Computed values

Mn$_5$FeCo$_4$ (space group P4/mmm, #123), (110) face, d$_{slab}$ = 4.0 Å / DFT-PBEsol (remark: doubtful) / WF: 4.74 eV
SrRhZn (space group P4/nmm), (100) surface, 11.2 Å film / DFT (r2SCAN) / WF: 2.93 eV